Calculated properties

compound  system  method  remark  result
a-SiO₂ with a surface fluorine concentration of 4.1 at./nm²  etch step (*O)SiF3 + CHF3(g) → *OCHF2 + SiF4(g) (CHF3 breaking the last Si-O back bond; once the site has reacted with 2 HF), at the Si that starts bonded to F at 1.56, F at 1.57, F at 1.57 and O at 1.60 Å, whose 1.60 Å bond breaks, 1.45 nm² cell  HSE06-D3(BJ)//r2SCAN+rVV10 with a CCSD(T) cluster correction  r2SCAN+rVV10 missed its lab check on barriers; a lower path may exist; one patch of a glass that a learned potential made; one site of one small amorphous model; the surface is metastable, as it has a lower form  E_act (adsorbed reactants → TS) 3.37 eV; saddle-point energy relative to the separated-reactant asymptote 3.12 eV; reverse barrier height measured from the adsorbed product state 3.29 eV; max(E_later − E_earlier) over all pairs of states on the reaction pathway, desorption included 3.37 eV
bare germanium (001) wafer surface, 2×1 reconstructed  reaction Si2Cl6(g) → Si2Cl5* + Cl* (dissociative adsorption; the two halves go to facing atoms of two dimer rows) at whichever two nearby dimer atoms give the lowest path (bare Ge and bare Ge), 2.56 nm² cell  rev-vdW-DF2//r2SCAN+rVV10  r2SCAN+rVV10 missed its lab check on barriers  activation barrier from the start of the path 0.12 eV; ΔE_TS with reactants at infinite separation as reference -0.41 eV; barrier for the reverse reaction 0.88 eV; ΔE‡_overall, largest rise from any state to a subsequent one 0.12 eV